{"compound": "MgZn2In4Al3SnSbN12", "space_group": "P1", "method": "r2SCAN+rVV10", "volume [Å³ per atom]": 13.1}
{"compound": "(130) orthorhombic CsCuSe₄Y₂ surface", "space_group": "Cmcm, #63", "method": "r2SCAN+rVV10", "ionization energy [eV]": 4.30}
{"compound": "trigonal Th₂CH₂", "space_group": "P3̄m1, #164", "method": "DFT-PBEsol", "formation energy [eV per atom]": -0.56}
{"compound": "hexagonal Hf₂N₄YZr", "space_group": "P6₃/mmc, #194", "method": "DFT-r2SCAN", "magnetic moment [μB per atom]": 0.00}
{"compound": "rhombohedral I₂La₂N", "space_group": "R3̄m, #166", "method": "r2SCAN+rVV10", "volume [Å³ per atom]": 29.6}
{"compound": "EuCoP", "space_group": "P63/mmc", "method": "DFT-r2SCAN", "bulk modulus [GPa]": 90}
{"compound": "monoclinic As₁₀Cs₂Na₂P₂Si₁₁Sn", "space_group": "Pm, #6", "method": "DFT-r2SCAN", "calculated band gap [eV]": 1.61}
{"compound": "TiMo2Au", "space_group": "P42/mmc", "system": "(112) surface", "method": "DFT-r2SCAN", "surface energy [J/m²]": 2.28}
{"compound": "monoclinic Be₂HgTe₃", "space_group": "Cc, #9", "method": "r2SCAN+rVV10", "volume [Å³ per atom]": 25.8}
{"compound": "Ti3MoC4", "space_group": "Cmmm", "method": "DFT-r2SCAN", "bulk modulus [GPa]": 288}
{"compound": "Ti4Nb2ZnSb", "space_group": "Pmmm", "method": "r2SCAN+rVV10", "largest atomic moment [μB]": 0.66, "magnetisation [T]": 0.00, "size of the spin polarisation at Fermi level [%]": 0.00, "lead of parallel spins over the best other order [meV per magnetic atom]": -17.5}
{"compound": "V4Mo2N7", "space_group": "P63mc", "system": "(0001) surface", "method": "DFT-r2SCAN", "surface energy [J/m²]": 1.86}
{"compound": "triclinic Ba₇Ca₈NiO₃₂", "space_group": "P1, #1", "system": "spin polarisation off", "method": "PBE0", "volume [Å³ per atom]": 14.8}
{"compound": "AlVO3", "space_group": "R-3", "method": "DFT-r2SCAN", "remark": "the magnetic order is undecided", "magnetic moment [μB per atom]": 0.00}
{"compound": "orthorhombic Ba₇Ge₂S₆", "space_group": "Imm2, #44", "method": "DFT-r2SCAN", "shear modulus [GPa]": 19, "Young's modulus [GPa]": 48}
{"compound": "hexagonal SiTi₂", "space_group": "P6̄2m, #189", "method": "DFT-r2SCAN", "bulk modulus [GPa]": 147}
{"compound": "BaCaMgP2", "space_group": "Cmc21", "method": "DD-r2SCANH with spin-orbit coupling", "excess of the least direct gap over the band gap by DD-r2SCANH [eV]": 0.20}
{"compound": "rhombohedral Al₃Bi₂C₅Zr₄", "space_group": "R3m, #160", "method": "DFT-r2SCAN", "formation energy [eV per atom]": -0.63}
{"compound": "tetragonal KRbSi₂", "space_group": "I4₁/acd, #142", "method": "DFT-r2SCAN", "density [g/cm³]": 2.34, "energy above competing phases [meV/atom]": 18, "cohesive energy [eV/atom]": 2.85}
{"compound": "As6S5", "space_group": "P1", "system": "no spin", "method": "r2SCAN+rVV10", "volume [Å³ per atom]": 25.7}
{"compound": "MgTi3C2N2", "space_group": "R-3m", "method": "DFT-r2SCAN", "bulk modulus [GPa]": 238}
{"compound": "monoclinic Al₂Se₃ (aluminium selenide)", "space_group": "Cc, #9", "system": "(100) surface plane", "method": "DFT-r2SCAN", "remark": "perhaps lowered by a distortion", "surface energy [J/m²]": 0.51}
{"compound": "Zn3As2S2", "space_group": "I41/amd", "system": "(101) surface", "method": "r2SCAN+rVV10", "work function [eV]": 4.92}
{"compound": "rhombohedral O₆ScTaYb₂", "space_group": "R3, #146", "method": "DFT-r2SCAN", "bulk modulus [GPa]": 166}